* monoclinic Sn$_{3}$ZrTeS$_{7}$ (space group Pm): r²SCAN+D3(BJ) (remark: doubtful: it includes the strain energy of another functional's geometry) formation energy from the elements -0.81 eV atom⁻¹
* trigonal Pt$_{9}$Ti$_{2}$Zr (space group P$\bar{3}$m1): TPSS (remark: doubtful: it includes the strain energy of another functional's geometry) formation energy from the elements -0.91 eV atom⁻¹
* monoclinic Ga$_{8}$Te$_{5}$Se$_{2}$S (space group Pm): N12 (remark: doubtful: it includes the strain energy of another functional's geometry) formation energy from the elements -0.40 eV atom⁻¹
* rhombohedral AgAu$_{2}$Nb (space group R3m): N12 (remark: doubtful: it includes the strain energy of another functional's geometry) formation energy from the elements 0.00 eV atom⁻¹
* orthorhombic Zn$_{3}$Ru$_{6}$VNb$_{2}$ (space group Immm): r²SCAN+SOC formation energy from the elements -0.31 eV atom⁻¹
* monoclinic Li$_{2}$Na$_{3}$SbO$_{5}$ (space group Cm): PBEsol+D3 (remark: doubtful: it includes the strain energy of another functional's geometry) formation energy from the elements -1.74 eV atom⁻¹
* tetragonal IrSrBN (space group P4/nmm): r²SCAN formation energy from the elements -0.89 eV atom⁻¹
* Au2In3 (space group P63/mmc): PBEsol formation energy from the elements -0.24 eV atom⁻¹
* Y6In2N (space group Fm-3m): vdW-DF2 (remark: doubtful: it includes the strain energy of another functional's geometry) formation energy from the elements -0.59 eV atom⁻¹
* tetragonal Cu$_{3}$Ag$_{2}$ (space group I4/mmm): r²SCAN+SOC (remark: doubtful: it includes the strain energy of another functional's geometry) formation energy from the elements 0.07 eV atom⁻¹
* orthorhombic In$_{2}$Ba$_{2}$AsP (space group Pmn2$_{1}$): PBEsol+D3 (remark: doubtful: it includes the strain energy of another functional's geometry) formation energy from the elements -0.82 eV atom⁻¹
* rhombohedral NiCoV$_{2}$Si$_{2}$ (space group R$\bar{3}$m): PET-OMat-S (machine-learned potential) (remark: doubtful: it relaxed to a cell whose proportions differ from the given one's by over 8%) formation energy from the elements -0.11 eV atom⁻¹